* Si-Si bond cleavage by aqueous HF in the Si(OH)$_{3}$-Si(SiH$_{3}$)(GeH$_{3}$)$_{2}$ cluster model of SiGe, 3 further explicit waters, etchant at 1 mol/L, associative path: LC-ωPBE-D3(BJ)/SMD//B3LYP-D4 (remark: this method missed its lab check; the change with temperature is unreliable) per-bond log10 TST rate (rate in s⁻¹) for 1 M etchant at T = 80 °C 0.3
* the aqueous cleavage of the Si-Si bond of Si(OH)3-SiH2CH3 (a cluster model of carbon-doped silicon) by HF, 3 further explicit waters, etchant at 1 mol/L, associative path: LC-ωPBE-D3(BJ)/SMD//B3LYP-D4 (remark: this method missed its lab check; the change with temperature is unreliable) per-bond log10 TST rate (rate in s⁻¹) for 1 M etchant at T = 80 °C -6.6
* the aqueous cleavage of the Ga-N bond of GaCl2(H2O)-NH2 (a cluster model of GaN) by HBr, 3 further explicit waters, etchant at 1 mol/L, its parts already together, a path on which the metal first binds the new group: ωB97M-V/C-PCM//B3LYP-D4 (remark: this method missed its lab check; the change with temperature is unreliable; the metal has fewer neighbors than in many solids, so may react far more easily than its film; the metal may hold too few waters; ωB97M-V's barriers on metals are below measured ones) log10 of the pseudo-first-order Eyring rate constant per bond in s⁻¹ at 80 °C and 1 mol/L preassociated etchant 5.9
* HF$_{2}$⁻-mediated Si–Ge bond scission in the SiGe model cluster Si(GeH$_{3}$)(OH)$_{2}$-GeH$_{3}$ in water, 4 further explicit waters, etchant at 1 mol/L, associative path: PBE0-D3(BJ)/SMD//B3LYP-D4 (remark: this method missed its lab check; the change with temperature is unreliable; ωB97M-V's barriers for Ge and SiGe are far above those from measured etch rates) per-bond log10 TST rate (rate in s⁻¹) for 1 M etchant at T = 80 °C 4.3
* Sn-O bond breaking by HCl(aq) in SnO$_{2}$ modeled as a SnF$_{3}$-OSn(OH)$_{3}$ cluster, 3 further explicit waters, etchant at 1 mol/L, its parts already together, a path on which the metal first binds the new group: r2SCAN-D4/SMD//B3LYP-D4 (remark: this method missed its lab check; the change with temperature is unreliable; the metal has fewer neighbors than in many solids, so may react far more easily than its film; the metal may hold too few waters; ωB97M-V's barriers on metals are below measured ones; forms with a further bridge, which can be much lower, were left out) log10 of the pseudo-first-order Eyring rate constant per bond in s⁻¹ at 80 °C and 1 mol/L preassociated etchant 2.7
* the aqueous cleavage of the Si-N bond of Si(NH2)2F-N(SiH3)2 (a cluster model of silicon nitride) by HO2⁻ (keeping its O-O bond), 3 further explicit waters, etchant at 1 mol/L, associative path: PBE0-D3(BJ)/SMD//B3LYP-D4 (remark: this method missed its lab check; the change with temperature is unreliable; probably overstates the barrier, as another protonated group would leave first; ωB97M-V's Si-N barriers are far below those from measured etch rates) per-bond log10 TST rate (rate in s⁻¹) for 1 M etchant at T = 80 °C 1.9
* HF$_{2}$⁻-mediated Ti–O bond scission in the TiO$_{2}$ model cluster Ti(OH)$_{2}$F-OTi(OH)$_{3}$ in water, 3 further explicit waters, etchant at 1 mol/L, a path on which the metal first binds the new group: ωB97M-V/C-PCM//B3LYP-D4 (remark: this method missed its lab check; the change with temperature is unreliable; the metal has fewer neighbors than in many solids, so may react far more easily than its film; the metal may hold too few waters; ωB97M-V's barriers on metals are below measured ones; forms with a further bridge, which can be much lower, were left out) per-bond log10 TST rate (rate in s⁻¹) for 1 M etchant at T = 80 °C 2.9
* aqueous cleavage of the Si-Si bond of SiH(OH)-SiH2 in the ring SiH(OH)(SiH2)5 (a cluster model of amorphous silicon) by HF, 3 further explicit waters, etchant at 1 mol/L, associative path: LC-ωPBE-D3(BJ)/SMD//B3LYP-D4 (remark: this method missed its lab check; the change with temperature is unreliable) per-bond log10 TST rate (rate in s⁻¹) for 1 M etchant at T = 80 °C -3.2
* the aqueous cleavage of the W-O bond of WO2(OH)-OWO2OH (a cluster model of WO3) by OH⁻, 2 further explicit waters, etchant at 1 mol/L, hydrolysis: ωB97M-V/C-PCM//B3LYP-D4 (remark: this method missed its lab check; the change with temperature is unreliable; rough, as its top isn't a saddle; the metal has fewer neighbors than in many solids, so may react far more easily than its film; the metal may hold too few waters; ωB97M-V's barriers on metals are below measured ones; forms with a further bridge, which can be much lower, were left out) per-bond log10 TST rate (rate in s⁻¹) for 1 M etchant at T = 80 °C 9.5
* the aqueous cleavage of the Zr-O bond of Zr(OH)3-OZr(OH)3 (a cluster model of ZrO2) by HF, 1 further explicit water, etchant at 1 mol/L, a path on which the metal first binds the new group: LC-ωPBE-D3(BJ)/SMD//B3LYP-D4 (remark: this method missed its lab check; the change with temperature is unreliable; rough, as its top isn't a saddle; the metal has fewer neighbors than in many solids, so may react far more easily than its film; the metal may hold too few waters; ωB97M-V's barriers on metals are below measured ones; forms with a further bridge, which can be much lower, were left out) per-bond log10 TST rate (rate in s⁻¹) for 1 M etchant at T = 80 °C 5.2
* breaking of the Si-Ge bond in a cluster model of SiGe, Si(GeH$_{3}$)(OH)$_{2}$-GeH$_{3}$, on reaction with F⁻ in the aqueous phase, 2 further explicit waters, etchant at 1 mol/L, associative path: ωB97M-V/C-PCM//B3LYP-D4 (remark: this method missed its lab check; the change with temperature is unreliable; ωB97M-V's barriers for Ge and SiGe are far above those from measured etch rates) per-bond log10 TST rate (rate in s⁻¹) for 1 M etchant at T = 80 °C 9.3
* the aqueous oxidation of the Si-Si bond of SiH(SiH3)(OH)-SiH3 (a cluster model of silicon) by H2O2 with NH3, 3 further explicit waters, etchant at 1 mol/L, its parts already together, multistep oxidation: PBE0-D3(BJ)/SMD//B3LYP-D4 (remark: this method missed its lab check; the change with temperature is unreliable) log10 of the pseudo-first-order Eyring rate constant per bond in s⁻¹ at 80 °C and 1 mol/L preassociated etchant 4.9
* HF$_{2}$⁻ attack on the Si-O bond of the SiF$_{3}$-OAl(OH)$_{3}$⁻ cluster, a model of Al silicate, in water, 3 further explicit waters, etchant at 1 mol/L, associative path: r2SCAN-D4/SMD//B3LYP-D4 (remark: this method missed its lab check; the change with temperature is unreliable; continuum solvation is poor at so high a charge; another path, with a much lower barrier, may be taken instead; the metal has fewer neighbors than in many solids, so may react far more easily than its film; the metal may hold too few waters; forms with a further bridge, which can be much lower, were left out) per-bond log10 TST rate (rate in s⁻¹) for 1 M etchant at T = 80 °C 7.5
* the aqueous cleavage of the Ge-O bond of GeH3-OH by F⁻, 3 further explicit waters, etchant at 1 mol/L, associative path: LC-ωPBE-D3(BJ)/SMD//B3LYP-D4 (remark: this method missed its lab check; rough, as its top isn't a saddle) per-bond log10 TST rate (rate in s⁻¹) for 1 M etchant at T = 25 °C -3.3
* cleavage of the Si–Si bond in the Si cluster model SiH(SiH$_{3}$)$_{2}$-SiH$_{3}$ by aqueous OH⁻, 2 further explicit waters, etchant at 1 mol/L, associative path: LC-ωPBE-D3(BJ)/SMD//B3LYP-D4 (remark: this method missed its lab check; the change with temperature is unreliable) per-bond log10 TST rate (rate in s⁻¹) for 1 M etchant at T = 80 °C 1.9
* breaking of the Si-O bond by H2O attack on Si(CH$_{3}$)$_{3}$-OH (a molecular model of low-k organosilicate) in aqueous media, 3 further explicit waters, in pure water, direct path with no adduct: ωB97M-V/C-PCM//B3LYP-D4 (remark: this method missed its lab check; the change with temperature is unreliable) log10 of the per-bond transition state theory rate in s⁻¹ at 80 °C in pure H2O -12.5, log10 of the per-bond transition state theory rate in s⁻¹ at 160 °C in pure H2O -9.4
* water attack on cluster-modeled SiO$_{2}$ (Si(OH)F$_{2}$-OSiH$_{3}$) with Si-O bond rupture in aqueous solution, 2 further explicit waters, in pure water, associative path: ωB97M-V/C-PCM//B3LYP-D4 (remark: this method missed its lab check; the change with temperature is unreliable) log10 of the per-bond transition state theory rate in s⁻¹ at 80 °C in pure H2O 3.3, log10 of the per-bond transition state theory rate in s⁻¹ at 160 °C in pure H2O 3.6
* aqueous cleavage of the Si-Si bond of SiH(NH2)2-SiH3 (a cluster model of silicon-rich nitride) by F⁻, 3 further explicit waters, etchant at 1 mol/L, associative path: r2SCAN-D4/SMD//B3LYP-D4 (remark: this method missed its lab check; the change with temperature is unreliable) per-bond log10 TST rate (rate in s⁻¹) for 1 M etchant at T = 80 °C 3.7
* aqueous-phase HF$_{2}$⁻ attack cleaving the Ti–N linkage of the TiF$_{3}$-NHTi(OH)$_{3}$ cluster representing an oxidized titanium nitride surface, 3 further explicit waters, etchant at 1 mol/L, a path on which the metal first binds the new group: ωB97M-V/C-PCM//B3LYP-D4 (remark: this method missed its lab check; the change with temperature is unreliable; the metal has fewer neighbors than in many solids, so may react far more easily than its film; the metal may hold too few waters; ωB97M-V's barriers on metals are below measured ones; forms with a further bridge, which can be much lower, were left out) per-bond log10 TST rate (rate in s⁻¹) for 1 M etchant at T = 80 °C 5.5
* F⁻-induced Si-Ge bond rupture with NH$_{4}$⁺ present in the SiH$_{3}$-GeH$_{3}$ cluster model of SiGe in aqueous media, 3 further explicit waters, etchant at 1 mol/L, its parts already together, associative path: DLPNO-CCSD(T)/CBS//B3LYP-D4 plus ωB97M-V/SMD solvation (remark: this method missed its lab check; the change with temperature is unreliable; ωB97M-V's barriers for Ge and SiGe are far above those from measured etch rates) log10 of the pseudo-first-order Eyring rate constant per bond in s⁻¹ at 80 °C and 1 mol/L preassociated etchant -0.9
* aqueous wet-etch step in which water breaks the Si-Cl bond of the post-halogen-etch silicon model cluster Si(SiH$_{3}$)$_{3}$-Cl, 1 further explicit water, in pure water, direct path with no adduct: ωB97M-V/C-PCM//B3LYP-D4 (remark: this method missed its lab check; the change with temperature is unreliable; rough, as its top isn't a saddle; a lower path may exist) log10 of the per-bond transition state theory rate in s⁻¹ at 80 °C in pure H2O -0.5, log10 of the per-bond transition state theory rate in s⁻¹ at 160 °C in pure H2O 0.7
* the aqueous cleavage of the Ti-O bond of Ti(OH)F2-OTi(OH)3 (a cluster model of TiO2) by HCl, 3 further explicit waters, etchant at 1 mol/L, its parts already together, a path on which the metal first binds the new group: LC-ωPBE-D3(BJ)/SMD//B3LYP-D4 (remark: this method missed its lab check; the change with temperature is unreliable; the vibrations don't confirm a saddle; the metal has fewer neighbors than in many solids, so may react far more easily than its film; the metal may hold too few waters; ωB97M-V's barriers on metals are below measured ones; forms with a further bridge, which can be much lower, were left out) log10 of the pseudo-first-order Eyring rate constant per bond in s⁻¹ at 80 °C and 1 mol/L preassociated etchant 6.1
* breaking of the Ge-Sn bond in a cluster model of GeSn, GeH$_{2}$(OH)-SnH$_{3}$, on reaction with F⁻ in the aqueous phase, 3 further explicit waters, etchant at 1 mol/L, direct path with no adduct: r2SCAN-D4/SMD//B3LYP-D4 (remark: this method missed its lab check) per-bond log10 TST rate (rate in s⁻¹) for 1 M etchant at T = 25 °C -5.5
* the aqueous cleavage of the Si-O bond of Si(OH)3-OSi(OH)3 (a cluster model of SiO2) by H3PO4, 4 further explicit waters, etchant at 1 mol/L, associative path: ωB97M-V/C-PCM//B3LYP-D4 (remark: this method missed its lab check; the change with temperature is unreliable) per-bond log10 TST rate (rate in s⁻¹) for 1 M etchant at T = 80 °C -0.4, per-bond log10 TST rate (rate in s⁻¹) for 1 M etchant at T = 160 °C -0.2